Computed values

We ran HSE06 hybrid DFT on H_i–Ga_In in c-indium oxide (in its lowest form at each charge) (remark: not checked against measurements) and found that its formation energy change ΔE_form at the VBM for defect charge +1 and a -1.5% hydrostatic change in cell volume is -68 meV, its formation energy change ΔE_form at the VBM for defect charge +1 and a +1.5% hydrostatic change in cell volume is 64 meV, its strain-induced change in formation energy of the defect in charge state +1 with the Fermi level at the valence band maximum, most favourable orientation, (001) biaxial strain of -2% is -110 meV, its strain-induced change in formation energy of the defect in charge state +1 with the Fermi level at the valence band maximum, most favourable orientation, (001) biaxial strain of +2% is 74 meV, its E_form(ε = -1%) − E_form(ε = 0), uniaxial σ ∥ [110], q = +1, E_F = E_V, lowest-energy orientation is -35 meV and its E_form(ε = +1%) − E_form(ε = 0), uniaxial σ ∥ [110], q = +1, E_F = E_V, lowest-energy orientation is 0 meV.
We ran HSE06 hybrid DFT on Cl on Si's site in diamond cubic Si (Fd-3m) (in its lowest form at each charge) and found that its hydrostatic strain-induced shift in formation energy for charge state q = 0 at ΔV/V = -1.5% is 109 meV, its hydrostatic strain-induced shift in formation energy for charge state q = 0 at ΔV/V = +1.5% is -115 meV, its strain-induced change in formation energy of the defect in charge state 0, most favourable orientation, (001) biaxial strain of +2% is -242 meV, its change in defect formation energy at -1% strain under uniaxial stress along [110] for charge state 0, most favorable orientation is 17 meV and its change in defect formation energy at +1% strain under uniaxial stress along [110] for charge state 0, most favorable orientation is -67 meV.
When the point defect Ru_C in cubic diamond (carbon) (in its lowest form at each charge) is calculated with HSE06 hybrid DFT, the formation energy change ΔE_form at the VBM for defect charge +1 and a -1.5% hydrostatic change in cell volume is 543 meV, the formation energy change ΔE_form at the VBM for defect charge +1 and a +1.5% hydrostatic change in cell volume is -528 meV, the strain-induced change in formation energy of the defect in charge state +1 with the Fermi level at the valence band maximum, most favourable orientation, (001) biaxial strain of -2% is 1256 meV, the E_form(ε = -1%) − E_form(ε = 0), uniaxial σ ∥ [110], q = +1, E_F = E_V, lowest-energy orientation is 319 meV and the E_form(ε = +1%) − E_form(ε = 0), uniaxial σ ∥ [110], q = +1, E_F = E_V, lowest-energy orientation is -262 meV.
When the point defect Ta_Hf in baddeleyite-type hafnium oxide (in its lowest form at each charge) is calculated with HSE06 hybrid DFT (remark: not checked against measurements), the formation energy change ΔE_form at the VBM for defect charge +1 and a -1.5% hydrostatic change in cell volume is -80 meV, the formation energy change ΔE_form at the VBM for defect charge +1 and a +1.5% hydrostatic change in cell volume is 63 meV, the change in defect formation energy at -2% biaxial strain in the (001) plane for charge state +1, with the Fermi level at the VBM is -244 meV, the change in defect formation energy at +2% biaxial strain in the (001) plane for charge state +1, with the Fermi level at the VBM is 163 meV, the change in defect formation energy at -1% strain under uniaxial stress along [100], charge state +1, Fermi level at the VBM is -59 meV and the change in defect formation energy at +1% strain under uniaxial stress along [100], charge state +1, Fermi level at the VBM is 58 meV.